Formula; Symmetry; System; Theory; Remark; Result; experiment
SrV2O4; Cmcm, no. 63; -; DFT (r2SCAN); -; volume 11 Å³ per atom; -
C6H7N3O3; P21/c; +1.6% biaxial strain in the (001) plane; PET-OMat-S+D3(BJ) (machine-learned potential); -; "elastic strain energy 0.420 meV/atom; mean in-plane stress σ_∥ (positive = tensile) 0.458 GPa"; -
C3H3N7S3; P-1; -; rVV10; doubtful; conduction-band effective mass 1.27 mₑ; -
D019 Fe3Ge; -; +2.4% strain along [0001], no Poisson relaxation; PBEsol+DMFT; -; "highest long-lived on-site d-electron moment in the paramagnetic (PM) phase 1.476 Bohr magnetons; maximum instantaneous local moment of a d shell 2.185 Bohr magnetons; quasiparticle mass enhancement 3.695"; -
PdAuAl2; P4/mmm, no. 123; -; HSE03; -; calculated energy band gap 0.0 eV; -
CaCu2O3; Pmmn, no. 59; -3% [100] uniaxial strain; optB88-vdW; doubtful: it relaxed to a cell whose proportions differ from the given one's by over 8%; volume 13 Å³ per atom; -
MnFe2In3; Cmmm, no. 65; -; DFT-PBEsol; -; "mass density 8.835 g/cm3; mean NN distance 2.779 Å; lattice parameter along the a axis 4.078 Å; cell parameter along the b axis 12.21 Å; cell parameter along the c axis 3.860 Å; average distance from the In site to its 12 nearest neighbors 2.831 Å"; -
HfZr4MoSi4; P4/m, no. 83; constrained to the HfTi4MoSi4 lattice; DFT-PBEsol; -; mean density of states in a window of roughly ±0.2 eV centred on E_F 0.340 states/eV per atom; -
Ag6AsPS8; Pm, no. 6; -; GW (G0W0@r2SCAN); -; calculated energy band gap 1.8 eV; -
Tl4CdHgSe4; P2/m; -; DFT-PBEsol; doubtful; cell parameter along the b axis 4.114 Å; -
Ag2HgGeS2Te2; Aem2, no. 39; -; DFT (r2SCAN); -; calculated energy band gap 0.5 eV; -
Pd4Au5; I4/mmm, no. 139; -; mBEEF; doubtful: it includes the strain energy of another functional's geometry; formation energy per atom -0.1 eV per atom; -
C8H2Br4O4; C2/m; -; HSE06+BSE; -; "binding energy E_bind of the lowest momentum-direct exciton 1.483 eV; lowest optically allowed excitonic transition energy 2.986 eV; refractive index at λ = 589 nm from the Bethe–Salpeter equation 1.993"; -
MoRh6Ga; P4/mmm, no. 123; +2.4% [100] uniaxial strain; DFT-PBEsol; -; calculated energy band gap 0.0 eV; -
Pt3NiSe8; R-3m, no. 166; -; r2SCAN+D3(BJ); -; mean density of states in a window of roughly ±0.4 eV centred on E_F 0.199 states/eV per atom; -
Cs2RbAsF6; Fm-3m, no. 225; (110)-plane biaxial strain: -1.2%; hybrid DFT (HSE06); -; calculated energy band gap 5.8 eV; -
In3GaAl2Sb6; Cm, no. 8; Cm-type order, 67% pairs of dissimilar atoms; PET-MAD-S 1.6 (machine-learned potential); -; "G_Hill 22.84 GPa; Hill-averaged Young's modulus 58.67 GPa; highest Γ-point phonon frequency of the simulation cell 301.3 cm^-1; ΔE relative to the Pm configuration 0.702 meV/atom; Poisson's ratio from the Hill-averaged bulk and shear moduli 0.285; empirically estimated Vickers hardness 3.448 GPa"; -
Zr3Pd3Al2Ga; Amm2; Amm2 order with 33% unlike pairs; DFT (r2SCAN); -; volume 18 Å³ per atom; -
ZnAl4P4S; R3m; -; SevenNet-0 (machine-learned potential); -; volume 21 Å³ per atom; -
Sr5N2Se2; C2/m, no. 12; (001)-plane biaxial strain: +3%; DFT (r2SCAN); -; volume 28 Å³ per atom; -
rhombohedral NaN3; -; -; DFT-PBEsol; -; static relative permittivity 5; static permittivity 6.4
InAl4P2As3; Imm2, no. 44; -; DFT-PBEsol; -; calculated energy band gap 0.9 eV; -
Ti2CuAl; Pmmm; at 4 GPa; DFT (r2SCAN); -; "longest center-to-vertex distance in the Ti coordination polyhedron 2.839 Å; (V − V_0)/V_0 -2.916 %"; -
TaTiRu3Co3; P-4m2, no. 115; -; DFT-PBEsol; -; volume 13 Å³ per atom; -